First-principles data

crystal; symmetry; system; method; remark; result; experiment
Cr2O(PO4); C2/c; -; DFT-HSE06; without scattering by spins; "κph(300 K) along a from HSE06 Boltzmann transport calculations 11.74 W/m·K; HSE06 phonon thermal conductivity in the b direction at 300 K from Boltzmann transport theory 6.93 W/m·K; component of the lattice thermal conductivity tensor along c at 300 K (DFT-HSE06, BTE) 7.98 W/m·K; average isotopically pure lattice thermal conductivity at 300 K (BTE, HSE06) 8.60 W/m·K; highest principal lattice thermal conductivity at 300 K from the Peierls–Boltzmann equation with the HSE06 hybrid functional 11.76 W/m·K"; -
L21 Co2HfSn; -; gap: HSE06, wavelength: 365, period: 100, width: 30, height: 180; Meep, on r2SCAN; -; "wire-grid polarizer extinction ratio at 365 nm 60.0 dB; wire-grid transmission for the passed polarisation at 365 nm 53 %"; -
chalcopyrite CdGeP2; I-42d; -; DFT-r2SCAN; -; "ρ_calc 4.57 g/cm³; energy relative to the most stable decomposition products -18 meV atom⁻¹; E_coh per atom 3.10 eV per atom"; density = 4.48 g/cm³ (chalcopyrite)
Ca2Er3Te6 (calcium erbium telluride); C2/m; (10-1) surface plane; r2SCAN+rVV10; -; workfunction 3.26 eV; -
Fe-Ga compound Fe8Ga; I4/mmm; -; r2SCAN, with independent particles; -; "Im(ñ) of the film at 193 nm 1.44; n (film, λ = 193 nm) 1.39; film thickness required to reach an optical density of 3 at 193 nm 76 nm"; -
CdZn4Te5; I-4; temperature: 300; DFT-r2SCAN; -; "max. principal κL (300 K, BTE, r2SCAN) 8.32 W/m·K; isotope-pure κph at T = 300 K, averaged over directions (BTE, r2SCAN) 8.38 W/m·K; four-phonon scattering fraction for heat-carrying modes at 300 K from the Boltzmann transport equation with r2SCAN 15.7 %; phonon mean free path at 50% cumulative lattice thermal conductivity at 300 K (BTE, r2SCAN) 198.5 nm; aa component of the lattice thermal conductivity tensor at 300 K (BTE with r2SCAN force constants) 8.32 W/m·K; b-axis lattice thermal conductivity at 300 K from the Boltzmann transport equation with r2SCAN 8.32 W/m·K"; -
Y-Ru-In compound Y4RuIn3; Im-3m; -; DFT-r2SCAN; -; "ρ_calc 6.75 g/cm³; energy relative to the most stable decomposition products 90 meV atom⁻¹; electronic density of states at the Fermi level N(EF) 0.77 per eV per atom"; -
ZrSnO4 (zirconium tin oxide); Cmmm; -; DD-r2SCANH with spin-orbit coupling; -; computed electronic band gap 4.91 eV; -
monazite-type SrSeO4; -; -; an optimally tuned hybrid (PBE-based, with a spin-orbit correction); -; computed smallest vertical gap minus fundamental gap at the optimally tuned hybrid level 0.02 eV; -
ordered Cd0.5Zn0.5SiP2; I-4; -; DFT-r2SCAN; -; max. principal κL (300 K, BTE, r2SCAN) 15.75 W/m·K; -
AuAs2 (gold arsenide); C2/c; -; DFT-r2SCAN; -; "ρ_calc 8.78 g/cm³; energy relative to the most stable decomposition products 5 meV atom⁻¹; E_coh per atom 3.09 eV per atom; electronic density of states at the Fermi level N(EF) 0.39 per eV per atom"; -
Ca-Pd-Cu compound Ca2PdCu2; Immm; -; DFT-r2SCAN; -; "ρ_calc 5.20 g/cm³; energy relative to the most stable decomposition products 34 meV atom⁻¹; E_coh per atom 3.55 eV per atom; electronic density of states at the Fermi level N(EF) 0.43 per eV per atom"; -
AlZr4N3 (aluminum zirconium nitride); P63/mmc; (10-12) surface plane; DFT-r2SCAN; -; specific surface energy 1.97 J/m2; -
Li4VO4F; Cc; -; DFT-HSE06; -; computed minimum vertical gap between the valence and conduction bands 5.81 eV; -
stibioclaudetite (SbAsO3); -; -; r2SCAN+rVV10; -; "ρ_calc 5.12 g/cm³; energy relative to the most stable decomposition products -15 meV atom⁻¹; E_coh per atom 4.27 eV per atom"; -
Sr2Cd6In; P-3m1; (11-21) surface; DFT-r2SCAN; -; specific surface energy 0.62 J/m2; -
α-BaCu2Se2; -; -; strained cells' levels (r2SCAN, without spin-orbit coupling); -; hole deformation potential 1.8 eV; -
Ac3AlS6 (actinium aluminum sulfide); Cmc21; (221) surface plane; r2SCAN+rVV10; -; specific surface energy 0.69 J/m2; -
CuPt2S4 (copper platinum sulfide); P2/m; temperature: 300, mass of: Cu, mass: 200.0; Boltzmann equation in r2SCAN, with Cu's mass set to 200; -; "orientation-averaged phonon thermal conductivity at 300 K from the Boltzmann transport equation using r²SCAN and a modified mass for one element 4.94 W/m·K; largest eigenvalue of κ_lat (r2SCAN, phonon BTE, T = 300 K, one element's mass altered) 5.85 W/m·K; smallest principal component of the lattice thermal conductivity tensor at 300 K from the Boltzmann transport equation with r²SCAN and a modified mass for one element 4.20 W/m·K; κL,max/κL,min at 300 K (r²SCAN, BTE, mass of one element modified) 1.39; direction-averaged κL at 300 K without isotope scattering (r2SCAN phonon BTE, modified atomic mass for one element) 5.00 W/m·K; average frequency-normalised phonon broadening at 300 K from Boltzmann transport in r2SCAN with a modified mass for one element 1.35 %"; -
Zr-Tc-Co compound Zr2TcCo; Fm-3m; -; r2SCAN, quasi-harmonic to first order; -; "r²SCAN orientation-averaged coefficient of linear thermal expansion at 300 K 7.22 ppm/K; average linear thermal expansion coefficient from 300 to 1000 K calculated with r2SCAN 7.6 ppm/K; average Grüneisen parameter at 300 K (r2SCAN) 1.46; r2SCAN thermal pressure coefficient at 300 K 3.37 MPa/K"; -
Ba2CdAs2 (barium cadmium arsenide); Cmc21; -; evGW0 from r2SCAN; -; minimum direct band gap (evGW0) 1.18 eV; -
B2 NiSi; -; -; DFT-r2SCAN; -; net magnetization 0.00 μ_B/atom; -
Tc-In compound TcIn; I4/mmm; -; r2SCAN+rVV10; -; formation enthalpy -0.07 eV per atom; -
Ba2Mg3H10 (barium magnesium hydride); C2/m; -; r2SCAN+rVV10; -; volume per atom 12.5 Å3/atom; -
La3In5O12 (lanthanum indium oxide); Ia-3d; -; r2SCAN+rVV10; -; bulk modulus B 136 GPa; -
ordered Fe5Ga0.5Al2.5; I422; -; DFT-r2SCAN; the magnetic order is undecided; "maximum local magnetic moment 2.68 μB; saturation magnetisation μ_0M_s 1.37 T; abs(P(EF)) 34 %; energy change from FM to the most stable non-FM ordering 3 meV per magnetic atom"; -
CuMg2InS4 (copper magnesium indium sulfide); I-42m; -; DFT-r2SCAN; -; formation enthalpy -1.13 eV per atom; -
Zn2SiTe4; I-42m; (101) surface plane; DFT-r2SCAN; -; specific surface energy 0.26 J/m2; -
Y5Al2O2; Imma; -; phonons alone in r2SCAN, at 300 K; -; "r2SCAN electron mean free path at 300 K, including any spin-orbit correction 3.0 nm; ρph(300 K) from r2SCAN with any SOC correction 124.19 μΩ-cm"; -
Zn5Te4Se; P3m1; -; G0W0@r2SCAN, with spin-orbit coupling where it matters, at 300 K; -; m*_DOS (electrons, G0W0) 0.23 m₀; -
In8Se; I4/mmm; -; DFT-r2SCAN; -; "ρ_calc 6.95 g/cm³; E_coh per atom 2.47 eV per atom; electronic density of states at the Fermi level N(EF) 0.45 per eV per atom"; -
Ca2Mg2CuAs3; P63/mmc; -; r2SCAN+rVV10; -; "highest AO figure of merit for longitudinal acoustic waves 17.63 10⁻¹⁵ s³/kg; maximum Brillouin figure of merit n⁷p²/(ρv) 49.0 10⁻⁹ m² s/kg; mean refractive index change per unit pressure -3.43 10⁻³ per GPa; maximum stress-optic constant C 20.98 per TPa"; -